* Ag7Zr6F31 [R-3], +0.5% uniaxial strain along [11-20]: PBEsol conduction-band effective mass 0.68 m_e
* Zn₂Sb₂O₇ [#12], uniaxially strained by +2.4% along [001]: AK13 conduction-band effective mass 0.38 m_e